DFT results

We ran r²SCAN+rVV10 on a surface Ru atom (bonded to H, O and 9 Ru; 1.1 Å below the adsorbate-free surface's top heavy atom) beside reacted GeH4 (split into GeH3 (on Ru) and H (on Ru)) on Ru(0001) surface with a 1/4 ML p(2×2) oxygen adlayer in hcp hollow sites (adsorbate coverage of 0.99 per nm²) (remark: other products may be lower) and found that its r(Ru-H) is 2.00 Å, its r(Ru-O) is 2.01 Å, its d_min(Ru–Ru) is 2.56 Å and its longest Ru-Ru bond distance is 2.84 Å.